DFT results

According to r2SCAN meta-GGA, an O atom (bonded to 4 Zn; 3.03 Å from the defect) at an O vacancy (charge +2; the missing O was bonded to 1 In and 3 Zn; nearest metals In at 2.3 Å, Zn at 2.4 Å, Zn at 2.5 Å, Zn at 2.7 Å and Zn at 3.3 Å) in amorphous InZnO_x (In/Zn = 1/2) (remark: not checked against measurements; a learned potential made the glass; without the cell's charged background, about 0.2 eV higher per unit of positive charge; with the core hole its sign may differ) has an initial-state O 1s binding-energy shift (relative to its element's mean in the defect-free film) of 0.09 eV and an initial-state O 1s binding-energy shift (relative to the same atom without the defect) of 0.14 eV.
At the HSE06-D3(BJ)//r2SCAN+rVV10 level, the reaction O-Zr(NMe2)3* + H → O-Zr(NMe2)2* + HNMe2 (ligand's removal by a hydrogen atom; following O-H* + Zr(NMe2)4 → O-Zr(NMe2)3* + HNMe2; the grafted Zr is bonded to one O and one OH of the surface) on α-cristobalite SiO2(101) with 4.9 single silanols per nm² (1.63 nm² cell) (remark: not checked against measurements; a lower path may exist; other bonds change too) shows a reverse barrier (from the adsorbed products) of 1.34 eV and an overall barrier (largest rise from any state to a later one, desorption included) of 0.68 eV.
At the a collision-limit estimate on ωB97M(2)//PBE0-D3(BJ) level, the gas-phase reaction [GeF2]2 → 2 GeF2 (remark: not checked against measurements) shows a log10 of an upper bound on the high-pressure rate constant in s⁻¹ (200 °C) of 8.5, a log10 of an upper bound on the high-pressure rate constant in s⁻¹ (300 °C) of 10.1 and a log10 of an upper bound on the high-pressure rate constant in s⁻¹ (400 °C) of 11.2.
According to PBEsol ΔSCF on r2SCAN+rVV10 geometries, a Hf atom (in C12H27HfO3; bonded to 3 O, and to 2 N of the surface) of the adsorbed product of the step N-H* + Hf(OtBu)4 → N-Hf(OtBu)3* + tBuOH on β-Si₃N₄(0001) surface with 6.0 NH₂ and 6.0 NH groups per nm² (coverage 0.67 per nm²) (remark: not checked against measurements; the product may have lower forms; less sure for a transition metal in a compound) has a core-level Hf 4f7/2 binding-energy shift (relative to Hf bonded to 4 O in gaseous Hf(OtBu)4) of -1.08 eV.
According to ωB97M-V//ωB97X-D3(BJ), gaseous Si(NMe2)(OMe)2⁺ (cation of: (dimethylamido)dimethoxosilicon) has a ground-state spin multiplicity of 1.
At the r2SCAN meta-GGA level, wurtzite AlN with 16.7% Mg and 16.7% Sn on the cation sublattice (stress-free, one quasi-random Al32Mg8Sn8N48 cell) shows a static permittivity perpendicular to c (at fixed strain) of 8.72 and a static permittivity along c (at fixed strain) of 10.27.
At the optB88-vdW//rev-vdW-DF2 level, CH₃CHCHC on the silicon-terminated (021) surface of C49-phase TiSi₂ (lattice parameters a < c < b) (remark: the same calculation in rev-vdW-DF2 missed its lab check) shows a formation energy (against CH4(g) and H2(g)) of 3.37 eV.
According to PBEsol + transition-state theory with r2SCAN vibrations, Zr-Al divacancy in Zr₄Al₃ intermetallic (space group #191) (remark: the same calculation in r2SCAN missed its lab check on diffusion in compounds; a lower path may exist) has a log10 of the defect's own diffusion coefficient in cm²/s at 300 °C (along c) of -20.1.
According to RPBE//rev-vdW-DF2, the reaction NiCp(NO)(g) + 2/3 Si3H8(g) → NiSi2(s) + 1/3 CpH(g) + 2/3 C2H2(g) + HCN(g) + CO(g) + 3 H2(g) (remark: this method missed its lab check, putting depositions too far uphill) has an electronic reaction energy of 0.42 eV, a reaction free energy with each gas at 1 bar (200 °C) of -2.59 eV, a reaction free energy with each gas at 1 bar (300 °C) of -3.14 eV and a reaction free energy with each gas at 1 bar (400 °C) of -3.70 eV.
At the PBE0-D3(BJ)/SMD//B3LYP-D4 level, Si nitride Si-N bond cleavage by HF + H₃O⁺ (SiF₃-N(SiH₃)₂ cluster, water as solvent) (3 further explicit waters, etchant at 1 mol/L, its parts already together, an alternative to the lowest path found, associative path) (remark: this method missed its lab check; ωB97M-V's Si-N barriers are far below those from measured etch rates) shows a Gibbs energy barrier at 25 °C (largest rise from the reactants or any minimum reached first) of 53.9 kJ/mol.
According to PBEsol ΔSCF on r2SCAN+rVV10 geometries, a B atom (in B2H6; bonded to 3 H, and to Si of the surface) of reacted B2H6 (rearranged) on clean (100) surface of silicon with p(2×2) ordering of buckled dimers (coverage 0.85 per nm²) (remark: its lab check passed, but had no case like this; other products may be lower) has a core-level B 1s binding energy (from the vacuum level of the adsorbate-free surface, calibrated to one measured line) of 193.62 eV.
At the rev-vdW-DF2//r2SCAN+rVV10 level, the reaction H* + Cl* → HCl(g) (recombinative desorption) at neighbouring atoms of two dimers in one row (Si-H and Ge-Cl) on otherwise H-covered Si(001)-2×1 (2.36 nm² cell) (remark: r2SCAN+rVV10 missed its lab check on barriers; a lower path may exist; the saddle may be that of another motion) shows an activation barrier of 2.39 eV, a reverse barrier (from the adsorbed products) of 0.01 eV and an overall barrier (largest rise from any state to a later one, desorption included) of 2.59 eV.